## In7GaSe4S4 (P1), Te substituting for Se (site 1 of 4), 1 in 8
mTASK results
theoretical largest Eg near the Fermi energy: 1.907 eV
theoretical E_LUMO − E_HOMO: 1.907 eV

## tetragonal CaScPt2Al (100) (I-4m2), thickness t = 10.4 Å
HSEsol results
theoretical bandgap: 0.00 eV

## orthorhombic In2Ga5As2Sb5 (Imm2), As_Sb (q = 0) (next to 4 Ga), 28 atoms per supercell, pure elements as reference
DFT (r2SCAN) results
formation energy: -0.21 eV

## Be17Hf2 (R-3m), neutral Be vacancy (12-fold site), 38-atom cell
r²SCAN+SOC results
density of states within about 0.4 eV of the Fermi energy: 0.176 states/eV per atom

## rhombohedral MoPd3 (11-20) (R-3m), thickness t = 5.5 Å
PET-OMat-S (machine-learned potential) results
surface energy per unit area: 1.73 J m-2

## tetragonal HfCuAl2 (P4/mmm), Zr_Hf, 1/8 substitution
DFT (r2SCAN) results
lattice parameter a: 4.010 Å
cell length c: 3.951 Å
⟨dNN⟩ (dopant site, 12-fold coordination): 2.833 Å
change in average atomic volume: 0.302 %

## tetragonal SrMg5Y4 (P4/mmm), Hf_Y (next to 8 Mg and 6 Y), 1/16 substitution
hybrid DFT (HSE06) results
density of states within about 0.4 eV of the Fermi energy: 0.774 states/eV per atom

## monoclinic Na3Tl2Br5 (100) (C2/m), thickness t = 6.3 Å
mBEEF results
valence band maximum below the vacuum level: 6.66 eV

## triclinic Al16P10SiAs5 (P1), middle dopant pair
DFT (r2SCAN) results
remark: doubtful
pair interaction energy E_int (negative values indicate attraction): -0.148 eV

## orthorhombic AgCu2BiSe4 (Fmm2)
rVV10 results
density of states within about 0.4 eV of the Fermi energy: 0.644 states/eV per atom

## NbS3-I (P-1), Ge substituting for S (site 4 of 6), 1 in 24
rVV10 results
energy of substitution: 2.38 eV

## tetragonal FeIr3 (P4/mmm), Pd_Fe, 1/8 substitution
OFR2 results
remark: doubtful: it includes the strain energy of another functional's geometry
energy of substitution: 0.82 eV